Computed values

At the SevenNet-l3i5 (machine-learned potential) level, AgKO2 [#10] shows a shear modulus (Hill average) of 15.26 GPa, a Young's modulus (Hill average) of 40.48 GPa, a Poisson's ratio (Hill average) of 0.327, a longitudinal speed of sound in a polycrystal of 3.694 km/s, a transverse speed of sound in a polycrystal of 1.874 km/s and an elastic Debye temperature of 242.7 K.